When LaCuSb (I41md) is calculated with DFT-HSE06, the electronic DOS in a window of about ±0.2 eV centered on the Fermi energy is 0.536 states/eV per atom.